Calculated properties

rhombohedral MgCdS₂(112̄0) surface (R3m), 4.1 Å slab by r2SCAN+D3(BJ)-ATM → electron affinity 3.39 eV
rhombohedral cobalt(III) chloride (CoCl₃) (R3̄), nanosheet, 2L by rev-vdW-DF2 → electron affinity 5.59 eV
tetragonal lanthanum tantalate (LaTaO₄) (I4₁/a), (101)-oriented surface, 9.7 Å slab by r2SCAN → electron affinity 0.79 eV
ZrSe₂I₂, nanosheet by PBEsol → electron affinity 4.46 eV
orthorhombic Al₃PAs₂(110) surface (Cmc2₁), 11.9 Å slab by HSE12 → electron affinity 3.52 eV
cubic tin ditelluride (SnTe₂) (Pa3̄), (110)-oriented surface, 10.6 Å slab by HSE06 (remark: doubtful: this k-mesh is coarse for a metal) → electron affinity 3.51 eV
trigonal Cs₂PdTeO₆(112̄0) surface (P3̄m1), 6.4 Å slab by r2SCAN → electron affinity 3.58 eV
trigonal ScCuSe₂(112̄0) surface (P3m1), 3.9 Å slab by r2SCAN → electron affinity 3.78 eV
Al2SiS (I-42d), (110) surface, 11.7 Å film by r2SCAN+D4 → electron affinity 4.37 eV
monoclinic CuBiO₂(010) surface (C2/m), 7.2 Å slab by r2SCAN → electron affinity 2.99 eV
monoclinic Bi₂Sb₄STe₈ (Cm), nanosheet, 2L by HSEsol+SOC → electron affinity 4.86 eV
Cs2ThI6 (P-3m1), (10-10) surface, 7.2 Å film by r2SCAN+rVV10 → electron affinity 2.28 eV
monoclinic Ge₂Si₃(001) surface (C2/c), 9.3 Å thick hydrogen-passivated film by N12-SX → electron affinity 3.01 eV
CaAl2Te4 (P4/nbm), (100) surface, 4.0 Å film by r2SCAN+D4 → electron affinity 3.26 eV
rhombohedral ZnGaAsS(112̄0) surface (R3m), 17.6 Å slab by sX-LDA → electron affinity 3.89 eV
trigonal InBP₂(112̄0) surface (P3m1), 7.2 Å slab by HSE06 → electron affinity 3.87 eV
Ba2CaTeO6, (110) film, about 12 Å thick, with S for the outermost O by r2SCAN → electron affinity 3.61 eV
Ga2AlN2P (Imm2), (100) surface, 6.8 Å film by r2SCAN+SOC → electron affinity 3.53 eV
tetragonal YBiV₂O₈(100) surface (I4̄m2), 10.8 Å slab by r2SCAN → electron affinity 4.45 eV
monoclinic Pb₃Sn₂S₂Te₃(010) surface (Cm), 6.5 Å slab by HISS+SOC → electron affinity 4.07 eV
Sb2S3, sheet by LDA → electron affinity 4.22 eV
monoclinic Rb₂CaSn₂Se₄(010) surface (C2/m), 6.2 Å slab by BEEF-vdW (remark: doubtful: the cell's symmetry or starting geometry may have kept it from a lower structure) → electron affinity 3.26 eV
hexagonal LiBaP(112̄0) surface (P6₃/mmc), 9.0 Å slab by WC → electron affinity 2.09 eV
rhombohedral TaVMo₂O₁₁ (R3m), nanosheet, 2L by HSE06+D3 (remark: doubtful) → electron affinity 7.87 eV
monoclinic Pb₂PdCl₆(001) surface (P2₁/c), 4.0 Å slab by PBEsol → electron affinity 4.86 eV
NiF3, (11-20) film, about 10 Å thick, with H for the outermost F by HSE06 → electron affinity 6.70 eV
tetragonal InGa₄P₂As₃(100) surface (I4̄m2), 8.0 Å slab by HSE06 → electron affinity 3.78 eV
trigonal MgAs₂O₆(112̄0) surface (P3̄1m), 9.6 Å slab by PBEsol+D3(BJ) → electron affinity 5.32 eV
rhombohedral zinc germanium nitride (ZnGeN₂) (R3m), (112̄0)-oriented surface, 8.0 Å slab by r2SCAN → electron affinity 4.96 eV
monoclinic Ga₂AlP₃(010) surface (Cc), 11.6 Å slab by PBEsol → electron affinity 4.37 eV
rhombohedral RuTlF₆(112̄0) surface (R3̄m), 11.6 Å slab by SCAN+rVV10 → electron affinity 6.78 eV
tetragonal BaIn₂Te₄(100) surface (I422), 12.7 Å slab by r2SCAN → electron affinity 4.11 eV